Relaxed structures from a DFT study of SiH3SiH2 adsorbed on Rh(211) precovered with 1.7 acac per nm²

They can include metastable forms and reference structures, such as a clean host or a free molecule. Learned potentials proposed many of the starting structures, and made any amorphous part.

A slab (C15H26O6Rh120Si2), relaxed in rev-vdW-DF2 with the first 60 atoms held:
169
Lattice="13.4753 0 0 -2.6951 13.2031 0 0 0 25" pbc="T T F"
Rh 6.738 0 6
Rh -0.27 1.32 6
Rh 6.199 2.641 6
Rh -0.808 3.961 6
Rh 5.66 5.281 6
Rh -1.347 6.601 6
Rh 5.121 7.922 6
Rh -1.887 9.242 6
Rh 4.582 10.562 6
Rh -2.426 11.883 6
Rh 2.156 0.44 6.778
Rh 8.624 1.76 6.778
Rh 1.617 3.081 6.778
Rh 8.085 4.401 6.778
Rh 1.078 5.721 6.778
Rh 7.546 7.042 6.778
Rh 0.539 8.362 6.778
Rh 7.007 9.682 6.778
Rh 0 11.002 6.778
Rh 6.468 12.323 6.778
Rh 11.05 0.88 7.556
Rh 4.043 2.2 7.556
Rh 10.511 3.521 7.556
Rh 3.504 4.841 7.556
Rh 9.972 6.161 7.556
Rh 2.965 7.482 7.556
Rh 9.433 8.802 7.556
Rh 2.426 10.122 7.556
Rh 8.894 11.443 7.556
Rh 1.887 12.763 7.556
Rh 0 0 8.334
Rh 6.468 1.32 8.334
Rh -0.539 2.641 8.334
Rh 5.929 3.961 8.334
Rh -1.078 5.281 8.334
Rh 5.39 6.601 8.334
Rh -1.617 7.922 8.334
Rh 4.851 9.242 8.334
Rh -2.156 10.562 8.334
Rh 4.312 11.883 8.334
Rh 8.894 0.44 9.112
Rh 1.887 1.76 9.112
Rh 8.355 3.081 9.112
Rh 1.347 4.401 9.112
Rh 7.816 5.721 9.112
Rh 0.808 7.042 9.112
Rh 7.277 8.362 9.112
Rh 0.27 9.682 9.112
Rh 6.738 11.002 9.112
Rh -0.269 12.323 9.112
Rh 4.312 0.88 9.89
Rh 10.78 2.2 9.89
Rh 3.773 3.521 9.89
Rh 10.241 4.841 9.89
Rh 3.234 6.161 9.89
Rh 9.702 7.482 9.89
Rh 2.695 8.802 9.89
Rh 9.163 10.122 9.89
Rh 2.156 11.443 9.89
Rh 8.624 12.763 9.89
Rh 12.65 3.95 10.649
Rh 12.104 6.597 10.648
Rh 5.104 7.916 10.642
Rh 11.564 9.238 10.647
Rh 4.56 10.562 10.648
Rh 13.188 1.317 10.656
Rh 6.181 2.632 10.651
Rh 5.632 5.275 10.652
Rh 11.028 11.884 10.651
Rh 4.022 13.201 10.658
Rh 2.138 0.444 11.421
Rh 8.61 1.755 11.405
Rh 1.6 3.064 11.425
Rh 8.053 4.392 11.397
Rh 1.056 5.71 11.398
Rh 7.516 7.035 11.398
Rh 0.514 8.36 11.39
Rh 6.989 9.682 11.393
Rh -0.028 11.005 11.396
Rh 6.449 12.316 11.404
Rh 11.063 0.872 12.203
Rh 4.043 2.193 12.204
Rh 10.516 3.564 12.199
Rh 3.502 4.851 12.233
Rh 9.969 6.163 12.214
Rh 2.967 7.488 12.179
Rh 9.43 8.812 12.22
Rh 2.421 10.128 12.206
Rh 8.905 11.427 12.236
Rh 1.897 12.748 12.243
Rh 0.018 0.009 13.011
Rh 6.489 1.327 13.034
Rh -0.538 2.654 13.028
Rh 5.925 3.955 13.019
Rh -1.069 5.283 13.01
Rh 5.375 6.601 13.032
Rh -1.61 7.926 13.018
Rh 4.869 9.249 12.993
Rh -2.144 10.565 13.009
Rh 4.331 11.887 13.019
Rh 8.874 0.431 13.704
Rh 8.347 3.095 13.701
Rh 1.337 4.423 13.688
Rh 7.764 5.704 13.677
Rh 0.778 7.041 13.672
Rh 7.229 8.359 13.68
Rh 0.241 9.673 13.683
Rh 6.734 10.983 13.701
Rh -0.279 12.285 13.685
Rh 1.877 1.764 13.771
Rh 10.701 2.179 14.424
Rh 3.775 3.528 14.445
Rh 9.596 7.454 14.445
Rh 2.697 8.787 14.43
Rh 4.299 0.861 14.471
Rh 10.236 4.829 14.488
Rh 3.18 6.178 14.498
Rh 9.163 10.117 14.498
Rh 2.149 11.4 14.487
Rh 8.612 12.748 14.497
O 1.479 1.438 15.828
H 5.351 10.86 16.199
H 8.75 12.533 16.165
Si 11.398 1.072 16.347
C 2.27 0.639 16.423
H 6.4 2.86 16.417
O 3.766 3.265 16.432
O 10.781 5.268 16.428
O 2.908 6.703 16.428
H 11.272 7.769 16.403
H 4.47 8.679 16.439
C 3.426 9.012 16.413
O 9.877 9.901 16.433
H 4.326 12.308 16.412
C 3.702 0.84 16.547
C 4.387 2.115 16.543
C 10.197 7.559 16.472
C 2.446 7.95 16.496
C 3.237 10.448 16.498
H -1.86 12.234 16.501
C 9.839 6.156 16.612
H 0.382 7.382 16.597
C 9.341 8.723 16.621
O 2.08 11.037 16.568
H 7.648 6.028 16.713
C 4.479 11.271 16.736
H 7.265 8.019 16.753
H 0.682 9.131 16.931
H 4.238 0.024 17.039
H 6.288 1.186 17.038
H 12.725 1.345 16.982
C 5.809 2.172 17.04
C 1.062 8.111 17.065
C -1.028 12.637 17.096
H 8.547 4.553 17.152
C 8.546 5.649 17.216
C 7.961 8.708 17.247
H 7.553 9.725 17.191
H -0.276 11.858 17.281
H 8.45 0.677 17.517
H 4.706 11.267 17.818
Si 9.764 1.154 18.034
H 5.804 2.567 18.072
H 1.103 7.881 18.145
H -1.442 12.959 18.068
H 8.494 5.941 18.278
H 8.039 8.414 18.307
H 9.595 2.557 18.525
H 10.135 0.298 19.208

A slab (C15H26O6Rh120Si2), relaxed in rev-vdW-DF2 with the first 60 atoms held:
169
Lattice="13.4753 0 0 -2.6951 13.2031 0 0 0 25" pbc="T T F"
Rh 6.738 0 6
Rh -0.27 1.32 6
Rh 6.199 2.641 6
Rh -0.808 3.961 6
Rh 5.66 5.281 6
Rh -1.347 6.601 6
Rh 5.121 7.922 6
Rh -1.887 9.242 6
Rh 4.582 10.562 6
Rh -2.426 11.883 6
Rh 2.156 0.44 6.778
Rh 8.624 1.76 6.778
Rh 1.617 3.081 6.778
Rh 8.085 4.401 6.778
Rh 1.078 5.721 6.778
Rh 7.546 7.042 6.778
Rh 0.539 8.362 6.778
Rh 7.007 9.682 6.778
Rh 0 11.002 6.778
Rh 6.468 12.323 6.778
Rh 11.05 0.88 7.556
Rh 4.043 2.2 7.556
Rh 10.511 3.521 7.556
Rh 3.504 4.841 7.556
Rh 9.972 6.161 7.556
Rh 2.965 7.482 7.556
Rh 9.433 8.802 7.556
Rh 2.426 10.122 7.556
Rh 8.894 11.443 7.556
Rh 1.887 12.763 7.556
Rh 0 0 8.334
Rh 6.468 1.32 8.334
Rh -0.539 2.641 8.334
Rh 5.929 3.961 8.334
Rh -1.078 5.281 8.334
Rh 5.39 6.601 8.334
Rh -1.617 7.922 8.334
Rh 4.851 9.242 8.334
Rh -2.156 10.562 8.334
Rh 4.312 11.883 8.334
Rh 8.894 0.44 9.112
Rh 1.887 1.76 9.112
Rh 8.355 3.081 9.112
Rh 1.347 4.401 9.112
Rh 7.816 5.721 9.112
Rh 0.808 7.042 9.112
Rh 7.277 8.362 9.112
Rh 0.27 9.682 9.112
Rh 6.738 11.002 9.112
Rh -0.269 12.323 9.112
Rh 4.312 0.88 9.89
Rh 10.78 2.2 9.89
Rh 3.773 3.521 9.89
Rh 10.241 4.841 9.89
Rh 3.234 6.161 9.89
Rh 9.702 7.482 9.89
Rh 2.695 8.802 9.89
Rh 9.163 10.122 9.89
Rh 2.156 11.443 9.89
Rh 8.624 12.763 9.89
Rh 12.65 3.95 10.649
Rh 12.104 6.597 10.648
Rh 5.104 7.916 10.642
Rh 11.564 9.238 10.647
Rh 4.56 10.562 10.648
Rh 13.188 1.317 10.656
Rh 6.181 2.632 10.651
Rh 5.632 5.275 10.652
Rh 11.027 11.884 10.651
Rh 4.022 13.201 10.658
Rh 2.138 0.444 11.421
Rh 8.61 1.755 11.405
Rh 1.6 3.064 11.425
Rh 8.053 4.392 11.397
Rh 1.057 5.71 11.398
Rh 7.516 7.034 11.398
Rh 0.514 8.36 11.39
Rh 6.989 9.681 11.393
Rh -0.028 11.005 11.396
Rh 6.449 12.316 11.404
Rh 11.063 0.872 12.203
Rh 4.044 2.193 12.204
Rh 10.515 3.564 12.199
Rh 3.502 4.851 12.233
Rh 9.969 6.162 12.215
Rh 2.967 7.488 12.178
Rh 9.43 8.811 12.219
Rh 2.42 10.128 12.206
Rh 8.906 11.427 12.236
Rh 1.897 12.748 12.243
Rh 0.018 0.009 13.011
Rh 6.489 1.327 13.033
Rh -0.538 2.653 13.028
Rh 5.925 3.955 13.02
Rh -1.068 5.283 13.009
Rh 5.374 6.601 13.032
Rh -1.609 7.926 13.017
Rh 4.868 9.249 12.993
Rh -2.145 10.564 13.009
Rh 4.331 11.887 13.019
Rh 8.874 0.431 13.704
Rh 8.346 3.094 13.701
Rh 1.337 4.422 13.688
Rh 7.764 5.704 13.677
Rh 0.778 7.041 13.672
Rh 7.228 8.359 13.679
Rh 0.241 9.673 13.683
Rh 6.734 10.983 13.701
Rh -0.28 12.285 13.685
Rh 1.877 1.764 13.771
Rh 10.701 2.178 14.424
Rh 3.775 3.529 14.444
Rh 9.597 7.454 14.444
Rh 2.697 8.787 14.43
Rh 4.299 0.861 14.471
Rh 10.238 4.827 14.489
Rh 3.18 6.178 14.498
Rh 9.162 10.115 14.497
Rh 2.149 11.4 14.487
Rh 8.613 12.748 14.497
O 1.478 1.437 15.827
H 5.351 10.862 16.191
H 8.756 12.531 16.164
Si 11.397 1.07 16.347
C 2.271 0.639 16.422
H 6.396 2.87 16.418
O 3.761 3.268 16.433
O 10.804 5.25 16.427
O 2.909 6.703 16.428
H 11.271 7.753 16.406
H 4.471 8.68 16.438
C 3.427 9.012 16.413
O 9.854 9.873 16.435
H 4.327 12.309 16.413
C 3.703 0.842 16.547
C 4.385 2.119 16.543
C 10.197 7.534 16.473
C 2.447 7.95 16.496
C 3.239 10.449 16.497
H -1.857 12.232 16.5
C 9.853 6.127 16.613
H 0.383 7.38 16.598
C 9.329 8.689 16.617
O 2.082 11.038 16.568
H 7.664 5.968 16.709
H 7.263 7.952 16.741
C 4.481 11.271 16.732
H 0.681 9.13 16.931
H 4.24 0.027 17.04
H 6.289 1.194 17.035
H 12.724 1.347 16.982
C 5.807 2.179 17.04
C 1.063 8.11 17.065
C -1.025 12.635 17.095
H 8.583 4.512 17.166
C 8.566 5.607 17.219
C 7.945 8.659 17.231
H 7.521 9.668 17.16
H -0.271 11.858 17.277
H 8.448 0.678 17.519
H 4.713 11.263 17.814
Si 9.766 1.14 18.038
H 5.802 2.572 18.072
H 1.104 7.882 18.145
H -1.436 12.955 18.069
H 8.505 5.91 18.278
H 8.019 8.378 18.296
H 9.607 2.538 18.548
H 10.136 0.268 19.201
